Simulation summary

r²SCAN run on triclinic intermetallic Ti₄Ta₂Nb₅ in P1̄ finished: mean atoms-in-molecules (AIM) basin volume for Ti = 12.8 Å^3, mean atoms-in-molecules (AIM) basin volume for Ta = 21.4 Å^3, mean atoms-in-molecules (AIM) basin volume for Nb = 20.2 Å^3
r²SCAN run on CuGeP2 in I-42d finished: Drude plasma frequency = 4.36 eV, r.m.s. Fermi speed = 4.82 ×10⁵ m/s, ρ_0 × λ = 14.3 ×10⁻¹⁶ Ω m², plasma frequency along the direction where it is lowest = 4.25 eV, highest plasma frequency ω_p in any direction = 4.56 eV, electrical resistivity times electron mean free path (ρ·λ) for transport along the best axis = 14.0 ×10⁻¹⁶ Ω m²
r²SCAN+rVV10 run on monoclinic thallium bismuth plutonium telluride (Tl₃Bi₂PuTe₆) in C2/m finished: largest magnetic moment from the spin density integrated over an atomic sphere = 4.99 Bohr magnetons
r²SCAN run on monoclinic intermetallic La₂Ni₂Al₃ in C2/m finished: ΔE_f = -0.5 eV/atom